DFT results

tetragonal Gd2AsO2 in I4/mmm, tetragonal | WC | N(E) within ~0.2 eV of EF 0.174 states/eV per atom | DOS spin polarization near EF -2.80 % | maximum spin magnetic moment on a single atom 6.887 μB
orthorhombic Mo-Rh-Ag compound MoRhAg in Imm2, orthorhombic | PBEsol | computed band gap 0.00 eV